Simulation summary

Compound, Space group, Method, Result
F2HMnO, Imm2, r2SCAN+U+rVV10, max. atomic moment 3.30 μ_B; Js 0.00 T
Cs2CuMnCl6, I4/mmm, DFT-PBE, max. atomic moment 3.59 μ_B; Js 0.16 T; FM stabilisation energy against the most favourable competing order 7 meV per magnetic atom
Cl2CrF, Immm, r2SCAN+U, max. atomic moment 2.42 μ_B; Js 0.00 T; FM stabilisation energy against the most favourable competing order -20 meV per magnetic atom
cubic F6MnZr, -, DFT-PBE, max. atomic moment 4.22 μ_B; Js 0.00 T; FM stabilisation energy against the most favourable competing order -3 meV per magnetic atom
Co2FePt, P4/mmm, DFT-r2SCAN, max. atomic moment 3.18 μ_B; Js 1.70 T; Fermi-level spin polarization magnitude 62 %; FM stabilisation energy against the most favourable competing order 144 meV per magnetic atom
Ag5Hg2O6, C2/m, DFT-r2SCAN, max. atomic moment 0.17 μ_B; Js 0.07 T; Fermi-level spin polarization magnitude 16 %; FM stabilisation energy against the most favourable competing order 0.0 meV per magnetic atom
Ba3Br2Fe2O5, I213, r2SCAN+rVV10, max. atomic moment 3.53 μ_B; Js 0.00 T; FM stabilisation energy against the most favourable competing order -232 meV per magnetic atom
Al2C2CrV3, P3m1, DFT-r2SCAN, max. atomic moment 1.44 μ_B; Js 0.00 T; Fermi-level spin polarization magnitude 0.0 %; FM stabilisation energy against the most favourable competing order -87 meV per magnetic atom